Computed values

Calculations on the (11-20) facet of CdZnSSe (#160) (thickness t = 10.0 Å) with Stillinger-Weber (force field) yield a surface energy γ of 0.85 J/m2.

Calculations on the (110) surface of TiTaSi4 (C2/m) (10.3 Å film) with DFT (PBE) yield a surface energy γ of 1.66 J/m2.